Computed values

With PBEsol+DMFT, we obtain for Ru2PtGa3 in P4/mmm a calculated band gap of 0.00 eV.

Calculations on Br₄Rb₂S in I4/mmm, tetragonal (shear strain of +1.5% between the [100] and [001] directions) with hybrid DFT (HSE06) yield a mean electron effective mass of 0.70 electron masses.

Calculations on FeIn₅ in I4/mcm, tetragonal with PET-OMat-S (machine-learned potential) yield a formation energy of 0.11 eV per atom.

Calculations on Ta4Ru2NiAl9 in P4mm with LDA+SOC yield a density of states within about 0.4 eV of the Fermi level of 0.679 states/eV per atom.

Calculations on CrMn₂Ni in Fm3̄m, cubic with DFT (r2SCAN) yield a largest spin moment on one atom of 3.418 μB.

With optPBE-vdW, we obtain for CuMoP₂Se₆ in C2/c, monoclinic a calculated band gap of 0.16 eV.

Calculations on F₄KLa in P4/mmm, tetragonal with DFT-PBEsol yield a shear modulus (Hill average) of 28.81 GPa, a Young's modulus (Hill average) of 74.12 GPa, an elastic constant C11 of 126.8 GPa, an elastic constant C12 of 43.54 GPa and an elastic constant C13 of 30.33 GPa.

With DFT (r2SCAN), we obtain for C₄NbScZr₂ in P2/m, monoclinic a lattice constant a of 5.651 Å, a lattice constant b of 3.275 Å, a lattice constant c of 5.675 Å, a density of 6.168 g/cm³ and a mean distance to the nearest neighbour of 2.288 Å.

With DFT-PBEsol, we obtain for Fe₃Mn₃PdPt in P4mm, tetragonal (cell parameters taken from Mn₃Fe₃PtNi) a density of states within about 0.2 eV of the Fermi level of 1.198 states/eV per atom, a spin polarisation near the Fermi level of -5.55 % and a largest spin moment on one atom of 2.015 μB.

With HISS, we obtain for Mo₂Te₆W in C2/m, monoclinic (+2.4% (001) biaxial strain) a calculated band gap of 0.00 eV.

With DFT (r2SCAN), we obtain for Ba2PtCu in R3m (-1.5% biaxial strain in the (0001) plane) a volume of 36.1 Å³ per atom.

With BLYP, we obtain for TaZr2Ru4Ge2Si2 in Immm (remark: doubtful: it includes the strain energy of another functional's geometry) a formation energy of -0.41 eV per atom.

Calculations on beta1-Ni₃Si (+1% (110) biaxial strain) with DFT (r2SCAN) yield a density of 8.047 g/cm³, a mean distance to the nearest neighbour of 2.433 Å, a shortest distance from Si to its first shell of neighbours of 2.433 Å, a longest distance from Si to its first shell of neighbours of 2.474 Å and a strain normal to the (110) plane of -0.681 %. As measured, unstrained Ni3Si (Pm-3m) has a density of 7.87 g/cm³.

With PET-OMat-S (machine-learned potential), we obtain for Bi₅Co₅V₄ in I4̄, tetragonal an elastic constant C44 of 42.32 GPa, a Poisson's ratio (Hill average) of 0.294, a longitudinal speed of sound in a polycrystal of 3.986 km/s, a transverse speed of sound in a polycrystal of 2.153 km/s and an elastic Debye temperature of 270.4 K.

Calculations on orthorhombic antiperovskite Ca₃OSi in Pnma, orthorhombic (uniaxially strained by -0.75% along [100]) with DFT-PBEsol yield an energy relative to the unstrained cell of 0.483 meV/atom and a uniaxial stress, positive in tension of -0.926 GPa.

Calculations on AuF₆P in C2/c, monoclinic with SevenNet-0 (machine-learned potential) (remark: doubtful: it relaxed to a cell whose proportions differ from the given one's by over 8%; without LO-TO splitting) yield a highest zone-center phonon frequency of 904 cm⁻¹.

With GFN1-xTB (tight binding), we obtain for NbPtS2Se2 in Pm (at 4 GPa) (remark: doubtful: it relaxed to a cell whose proportions differ from the given one's by over 8%) a density of states within about 0.2 eV of the Fermi level of 0.625 states/eV per atom.

Calculations on C4F6 in R-3m (at 3 GPa) with HSE06+D3 (remark: doubtful) yield a mean electron effective mass of 4.14 electron masses.

Calculations on C₂H₆N₄Se₂ in P2₁/c, monoclinic (at 3 GPa) with r2SCAN+D3(BJ) (remark: doubtful: two programs disagree under rVV10) yield a hole mass (harmonic mean over directions) of 1.300 m_e.

Calculations on Pt₂Si₂Zr in I4/mmm, tetragonal with DFT (r2SCAN) yield a lowest optical phonon at the zone centre (negative if imaginary) of -59.36 cm⁻¹.

Calculations on ScTiPd6 in P4/mmm (-1% biaxial strain in the (001) plane) with DFT-PBEsol yield a calculated band gap of 0.00 eV.

Calculations on La3Cu3Bi4 in I-43d with AM05 yield a calculated band gap of 0.27 eV.

Calculations on Fe5Co2 in C2/m (+3% uniaxial strain along [010]) with EAM (force field) yield a volume of 11.6 Å³ per atom.

With GW (G₀W₀@PBE), we obtain for BrCl₂Cs₃ in P6̄m2, hexagonal (+1.6% axial strain along [0001] at fixed cross-section) a calculated band gap of 6.83 eV.

Calculations on CsBiS2 in R3m with DFT-PBEsol yield a hole mass (harmonic mean over directions) of 1.392 m_e, a shear modulus (Hill average) of 20.75 GPa, a Young's modulus (Hill average) of 53.11 GPa, an elastic constant C11 of 65.09 GPa and an elastic constant C12 of 26.10 GPa.

With DFT (LDA), we obtain for Al₂MoNbTi in P1̄, triclinic a density of states within about 0.2 eV of the Fermi level of 0.760 states/eV per atom.

With DFT-PBEsol, we obtain for CoZn in Pmmn, orthorhombic (remark: doubtful) a lattice constant b of 3.357 Å and a lattice constant c of 5.354 Å.

Calculations on Ba₂Cu₂HfS₅ in C2/m, monoclinic with r2SCAN+rVV10 yield a volume of 21.8 Å³ per atom.

Calculations on GeMg₂Rh₄Zr in P4/mmm, tetragonal with PBEsol+DMFT yield a largest lasting moment of a d shell in the paramagnet of 0.006 μB, a largest instantaneous moment of a d shell of 1.119 μB and a mass enhancement of the quasiparticles of 1.066.

Calculations on P₅Sn₄ in C2/m, monoclinic with SevenNet-l3i5 (machine-learned potential) (remark: doubtful: it relaxed to a cell whose proportions differ from the given one's by over 8%) yield a shear modulus (Hill average) of 19.95 GPa, a Young's modulus (Hill average) of 52.46 GPa, a Poisson's ratio (Hill average) of 0.315, a longitudinal speed of sound in a polycrystal of 3.880 km/s, a transverse speed of sound in a polycrystal of 2.017 km/s and an elastic Debye temperature of 234.0 K.

Calculations on InAlP2 in P-4m2 with r2SCAN+D3(BJ) yield a mean electron effective mass of 0.35 electron masses.

With HISS, we obtain for MoPdPt in Cmmm, orthorhombic a volume of 14.8 Å³ per atom.